BAlN2 (C2) / GW (G0W0 from PBEsol) / calculated direct band gap: 4.028 eV
MgCa3LiB3N6 (R-3m), +3.6% (0001) biaxial strain / DFT-PBEsol / calculated direct band gap: 2.491 eV